DFT results

RuRh4Pd (P4/mmm)
functional: r2SCAN
net magnetization: 0.1 Bohr magnetons per atom